1. Ba2P (Cmce): SCAN+rVV10 near-Fermi-level density of states (DOS, window half-width ≈ 0.4 eV) 0.536 states/eV per atom
2. ZrPd₁₄Sn (P4/mmm, no. 123), neutral Pd vacancy (site 1 of 5), supercell of 32 atoms: HSE near-Fermi-level density of states (DOS, window half-width ≈ 0.4 eV) 0.659 states/eV per atom
3. 1T-TaS2 (P-3m1), Ga substituting for Ta, 1 in 9: SG4 near-Fermi-level density of states (DOS, window half-width ≈ 0.4 eV) 0.410 states/eV per atom
4. Ca₄Cu (Cc, no. 9), Zn substitutional on Cu, 1-in-6 replacement: GGA-PBEsol near-Fermi-level density of states (DOS, window half-width ≈ 0.4 eV) 0.969 states/eV per atom
5. BaPtGa (P2₁3, no. 198): HSE near-Fermi-level density of states (DOS, window half-width ≈ 0.4 eV) 0.515 states/eV per atom
6. Hf₄Ir₃Zn (I4/mmm, no. 139): r2SCAN+SOC near-Fermi-level density of states (DOS, window half-width ≈ 0.4 eV) 0.508 states/eV per atom
7. Pd₆CuBi (P4/mmm, no. 123): HISS near-Fermi-level density of states (DOS, window half-width ≈ 0.4 eV) 0.521 states/eV per atom
8. TiAl₃ (titanium trialuminide) (I4/mmm, no. 139): SCAN near-Fermi-level density of states (DOS, window half-width ≈ 0.4 eV) 0.368 states/eV per atom
9. Rh₃Pt₅ (C2, no. 5), neutral Pt vacancy (next to 6 Pt and 6 Rh), supercell of 32 atoms: HSE near-Fermi-level density of states (DOS, window half-width ≈ 0.4 eV) 1.071 states/eV per atom
10. CrTi2ZrN4 (P4/mmm), Hf substituting for Zr, 1 in 4: r²SCAN near-Fermi-level density of states (DOS, window half-width ≈ 0.4 eV) 0.410 states/eV per atom, spin polarization ratio near the Fermi energy 3.19 %, net μ_spin per cell 10.43 Bohr magnetons, largest on-site spin moment 2.698 Bohr magnetons
11. Ag₂CuSnS₄ (I4̄, no. 82): SG4 near-Fermi-level density of states (DOS, window half-width ≈ 0.4 eV) 0.565 states/eV per atom
12. Ca₂Cu₄Zn₃Al (P4̄m2, no. 115): SOGGA11 near-Fermi-level density of states (DOS, window half-width ≈ 0.4 eV) 0.447 states/eV per atom
13. Li₃SrNb₄O₁₂ (Im3̄, no. 204), neutral Li vacancy, supercell of 40 atoms: GGA-PBEsol near-Fermi-level density of states (DOS, window half-width ≈ 0.4 eV) 0.113 states/eV per atom
14. PdPtGe (P31m, no. 157), neutral Pt-on-Ge antisite defect (next to 3 Pd and 6 Pt), supercell of 27 atoms: LDA near-Fermi-level density of states (DOS, window half-width ≈ 0.4 eV) 0.489 states/eV per atom
15. Nb2Pt9Al (P4/mmm), Au substituting for Pt (site 3 of 4), 1 in 18: GGA-PBEsol near-Fermi-level density of states (DOS, window half-width ≈ 0.4 eV) 0.784 states/eV per atom
16. NbMoCr₂N₂ (P4mm, no. 99), neutral N vacancy (next to 1 Cr, 4 Mo and 1 Nb), supercell of 24 atoms: LAK near-Fermi-level density of states (DOS, window half-width ≈ 0.4 eV) 0.432 states/eV per atom
17. IrAl₂O₆ (P4₂/mnm, no. 136): HSE near-Fermi-level density of states (DOS, window half-width ≈ 0.4 eV) 0.218 states/eV per atom
18. Nb₇Ru (I4/mmm, no. 139), neutral Nb vacancy (site 3 of 3), supercell of 32 atoms: r²SCAN near-Fermi-level density of states (DOS, window half-width ≈ 0.4 eV) 0.928 states/eV per atom
19. Fe₃C (iron carbide) (P6₃22, no. 182): N12 near-Fermi-level density of states (DOS, window half-width ≈ 0.4 eV) 0.880 states/eV per atom, spin polarization ratio near the Fermi energy -34.63 %, largest on-site spin moment 1.934 Bohr magnetons
20. Nb₅Mn₄Ru (P4/mmm, no. 123): GGA-PBEsol near-Fermi-level density of states (DOS, window half-width ≈ 0.4 eV) 0.718 states/eV per atom
21. Al4N2PAs (R3m): v2-sregTM near-Fermi-level density of states (DOS, window half-width ≈ 0.4 eV) 0.088 states/eV per atom
22. Pd₅Cu₅B₂ (F4̄3m, no. 216), neutral Pd vacancy (14-fold site), supercell of 24 atoms: HSE near-Fermi-level density of states (DOS, window half-width ≈ 0.4 eV) 0.227 states/eV per atom
23. Y2IrSi (C2), Au substituting for Ir, 1 in 7: r²SCAN near-Fermi-level density of states (DOS, window half-width ≈ 0.4 eV) 0.692 states/eV per atom
24. SrAg₄Zn (P3m1, no. 156): AM05 near-Fermi-level density of states (DOS, window half-width ≈ 0.4 eV) 0.405 states/eV per atom
25. ScHfZr2 (P4/mmm), neutral Sc-on-Hf antisite, 32-atom cell: r²SCAN near-Fermi-level density of states (DOS, window half-width ≈ 0.4 eV) 1.339 states/eV per atom
26. PtAl₄Si (P4/mmm, no. 123), Bi substitutional on Si, 1-in-4 replacement: WC near-Fermi-level density of states (DOS, window half-width ≈ 0.4 eV) 0.313 states/eV per atom
27. Ba₄ZnIn₂ (I4/mmm, no. 139), Ga substitutional on Zn, 1-in-4 replacement: GGA-PBEsol near-Fermi-level density of states (DOS, window half-width ≈ 0.4 eV) 0.904 states/eV per atom
28. LaRhPdSi₂ (I4̄m2, no. 119), neutral Rh-on-Si antisite defect, supercell of 25 atoms: GGA-PBEsol near-Fermi-level density of states (DOS, window half-width ≈ 0.4 eV) 0.654 states/eV per atom
29. ScZr₄N (P1̄, no. 2): MS1 near-Fermi-level density of states (DOS, window half-width ≈ 0.4 eV) 0.895 states/eV per atom
30. Au₄Ag₃Bi (Pmma, no. 51), neutral Ag vacancy (site 3 of 3), supercell of 32 atoms: AM05 (remark: doubtful) near-Fermi-level density of states (DOS, window half-width ≈ 0.4 eV) 0.279 states/eV per atom
31. Hf₂NbS₃Te₃ (P3m1, no. 156), Bi substitutional on Nb, 1-in-4 replacement: r2SCAN+D3(BJ) near-Fermi-level density of states (DOS, window half-width ≈ 0.4 eV) 0.317 states/eV per atom
32. Zr₄CuC₂ (Cmcm, no. 63), neutral B at an interstitial site, supercell of 28 atoms: r2SCAN+SOC near-Fermi-level density of states (DOS, window half-width ≈ 0.4 eV) 0.551 states/eV per atom